Simulation summary

Within HISS, the (110) facet of Ga2PBi [I-42d] (6.2 Å thick film) is found to have a calculated bandgap energy of 0.57 eV.
Within r2SCAN meta-GGA, the (010) facet of MgSbSe2I [C2/m] (4.0 Å thick film) is found to have a calculated bandgap energy of 2.38 eV.
Within vdW-DF3-opt2, the (100) facet of Mg2LaPd2 [I4/mmm] (10.3 Å thick film) is found to have a calculated bandgap energy of 0.00 eV.
Within HSE12s, the (001) facet of Au5Ag6Sn [Immm] (18.4 Å thick film) is found to have a calculated bandgap energy of 0.00 eV.
Within DFT (PBEsol), Sc3MnN [R-3c] is found to have a calculated bandgap energy of 0.00 eV.
Within r2SCAN meta-GGA, the (100) facet of MgAg2GeTe4 [I-42m] (15.8 Å thick film) is found to have a calculated bandgap energy of 0.40 eV.
The (100) facet of AmOCl [P4/nmm] (7.9 Å thick film) was studied in HSEsol (remark: doubtful), where its calculated bandgap energy equals 2.40 eV.
Within rev-vdW-DF2, a two-dimensional crystal of NbWS3Se [Pm] (number of layers: 2) is found to have a calculated bandgap energy of 0.00 eV.